Simulation summary

DFT-PBE predicts that rhombohedral ordered Sc0.5In0.5N (#166) (-1% isotropic strain within the (0001) plane) has an ε(0) of 44.4.
GFN1-xTB (tight binding) predicts that orthorhombic B4N3P (#44) has a softest optical mode frequency at q = 0 (negative if unstable) of -309.1 cm⁻¹.
DFT-PBEsol gives BiCuSeO (P4/nmm) (-3% biaxial strain in the (110) plane, other dimensions held) an average nearest-neighbour interatomic distance of 2.374 Å, a minimum first-shell coordination distance d_min of Se of 2.450 Å and a longest Se bond length in the first coordination shell of 2.450 Å.
RPBE predicts that rhombohedral LaYCr2O6 (#146) has a calculated minimum direct energy gap of 1.585 eV.
DFT-r2SCAN gives trigonal ordered Sn0.125Si0.375Ge0.5 (#156) (+1.5% [0001]/[1-100] shear strain) an electronic density of states near the Fermi level (within about 0.2 eV) of 0.062 states/eV per atom, a strain energy per atom of 0.715 meV per atom and a stress in shear of 0.661 GPa.
SevenNet-0 (machine-learned potential) predicts that TaNb3S8 (P2/m) (remark: without LO-TO splitting) has an ω_max(Γ) of 423 cm⁻¹.
DFT-r2SCAN predicts that monoclinic Sn2PbSi5 (#8) has an electronic density of states near the Fermi level (within about 0.2 eV) of 0.034 states/eV per atom.
DFT-PBE gives orthorhombic Pb4Sn2P2O13 (#44) (at the lattice parameters of Pb4Sn2Sb2O13) a harmonic average of the effective mass of holes over crystal directions of 1.250 m_e.
rVV10 predicts that SbBN2 (C2/m) (+2.4% biaxial strain in the (100) plane) has a longest Sb bond length in the first coordination shell of 2.150 Å and a strain along the (100) plane normal of -1.752 %.
DFT-r2SCAN gives K2PtC2 (P-3m1) (+3% uniaxial strain along [11-20], other dimensions held) a strain energy per atom of 2.685 meV per atom and a uniaxial normal stress (compression negative) of 1.181 GPa.
DFT-PBEsol gives orthorhombic HfSi2O6 (#21) (P = 2 GPa) a V/N of 16.6 Å3/atom.
DFT-r2SCAN predicts that cubic perovskite SrNbO3 (Pm-3m) (+0.5% biaxial strain in the (001) plane) has an electronic density of states near the Fermi level (within about 0.2 eV) of 0.245 states/eV per atom, a strain energy per atom of 0.664 meV per atom and an average in-plane stress (σ_xx + σ_yy)/2 (tensile > 0) of 1.893 GPa.
PET-OMat-S (machine-learned potential) gives orthorhombic Pb4SSe2Te (#47) a softest optical mode frequency at q = 0 (negative if unstable) of -59.36 cm⁻¹.
DFT-PBE predicts that tetragonal ordered W0.5Mo0.5O3 (#85) (remark: doubtful) has a c-axis lattice parameter of 8.238 Å.
MACE-MPA-0 (machine-learned potential) gives Y2Sc2GaN5 (R3m) a V/N of 12.4 Å3/atom.
Stillinger-Weber (force field) gives 24R-ZnS (under uniaxial strain of -1% in the [0001] direction) a strain energy per atom of 0.414 meV per atom and a uniaxial normal stress (compression negative) of -0.711 GPa.